Computed values

compound  space group  system  method  remark  P_min (q = -1, E_F at VBM), lowest principal value of the elastic dipole tensor P_ij (P > 0 for expansion) [eV]  intermediate principal value of the elastic dipole tensor (positive = expansive) for charge state -1, Fermi level at the VBM [eV]  largest principal elastic dipole component, q = -1, Fermi level referenced to and set at the VBM (positive sign for lattice dilation) [eV]
HfO2  Pca21  Y on Hf's site, in its lowest form at each charge  r2SCAN  not checked against measurements  7.4  10.2  13.6